First-principles data

Calculations on an inhibitor layer of CF3C2H4SH (bound by CF3C2H4SH + OH* → C3H4SF3* + H2O) on non-crystalline Al₂O₃ with 7.2 surface OH groups per square nanometer (1.11 nm² supercell, coverage of 0.9 molecules/nm²) with r2SCAN+rVV10 (remark: one patch of a glass that a learned potential made; the slab has a lower form) yield a mean length of the F-Al bonds to the surface of 2.38 Å, a mean length of the S-Al bonds to the surface of 2.42 Å, a mean Bader charge of a molecule's largest adsorbed fragment of -0.78 e and a change in the cell's dipole moment from the uninhibited surface (positive if its positive end points outward) of -0.19 e Å.